| Compound | Space group | Method | Surface energy σ [J m-2] |
|---|---|---|---|
| AlInSb2 (100) | #26 | r2SCAN+rVV10 | 0.6 |